{"compound": "hydroxylated α-cristobalite SiO2(101) (single silanols, 4.9 OH/nm²)", "system": "band of the rock of CH3 bonded to N (the higher in wavenumber of 2 such; one mode per cell) at the reacting site after the step O-HfCl3* + Me2NNH2 → O-HfCl2(NHNMe2)* + HCl (earlier: HfCl4 binds at O-H and loses Cl as HCl), 1.6 nm² surface cell", "method": "rev-vdW-DF2", "remark": "such values missed their lab check in r2SCAN+rVV10; the product may have lower forms", "ν̃_harm [1/cm]": 1222}